Calculated properties

At the OFR2 level, Sc2Ag3 in I4/mmm shows a density of states within about 0.4 eV of the Fermi energy of 0.663 states/eV per atom.
According to HSE, the ordered Cs₀.₅Rb₀.₅BrF (110) surface in I4mm, no. 107 (11.8 Å slab) has a calculated band gap E_g of 3.96 eV.
According to r2SCAN+rVV10, the ordered Hg₀.₅Zn₀.₅Se (010) surface in Cm, no. 8 (10.3 Å slab) has a conduction band minimum below the vacuum level of 4.54 eV.
At the r²SCAN level, KSbP₂O₈ in R3̄, no. 148 shows a calculated largest E_g near the Fermi energy of 4.080 eV and a calculated gap between the highest occupied and lowest unoccupied levels of 4.080 eV.
At the BEEF-vdW level, Au substituting for Ni (3-fold site) in SrNi12B6 in R-3m (8.33% Au) shows a density of states within about 0.4 eV of the Fermi energy of 0.499 states/eV per atom.
According to GGA-PBEsol, the (110) surface of InCu3O2 in Cmce (6.9 Å film) has a surface energy γ of 0.57 J m⁻².
At the rigid-ion Morse (force field) level, the Mg₂SiO₄ (010) surface in Fddd, no. 70 (9.3 Å slab) shows a surface energy γ of 0.97 J m⁻².
At the vdW-DF-C09 level, the AgBSe₂ (110) surface in I4̄2d, no. 122 (8.0 Å slab) shows a calculated direct gap E_g,dir of 1.845 eV.
According to GGA-PBEsol, a neutral Sn-on-S antisite (SnS) in Pd₃Sn₂S₂ in I2₁3, no. 199 (28-atom supercell) has a density of states within about 0.4 eV of the Fermi energy of 0.376 states/eV per atom.
At the GGA-PBEsol level, Cs₂LiDyBr₆ in P4/mmm, no. 123 shows a calculated band gap E_g of 0.16 eV.
According to revM06, Nb-site Ti (TiNb) in Cs₂AgNbSe₄ in Fddd, no. 70 (1 out of 4) has a calculated largest E_g near the Fermi energy of 2.566 eV and a maximum local spin moment of 0.164 Bohr magnetons.
According to MACE-MPA-0 (machine-learned potential), Te-site As (AsTe) in ordered Mg₀.₅Cd₀.₅S₀.₇₅Te₀.₂₅ in R3m, no. 160 (1 out of 4) has a ΔE_sub of 1.31 eV.
At the WC level, ZrZnInAl in Pmmm, no. 47 shows a density of states within about 0.4 eV of the Fermi energy of 0.282 states/eV per atom.
According to r²SCAN, a neutral Pd-on-Ca antisite (PdCa) in Ca₂Pd₂Si in Fdd2, no. 43 (30-atom supercell) has a density of states within about 0.4 eV of the Fermi energy of 0.322 states/eV per atom.
At the GGA-PBEsol level, Lu2Au2In in P4/mbm shows a density of states within about 0.4 eV of the Fermi energy of 0.520 states/eV per atom.
According to r2SCAN+rVV10, NiS in P42/mmc has a density of states within about 0.4 eV of the Fermi energy of 0.468 states/eV per atom.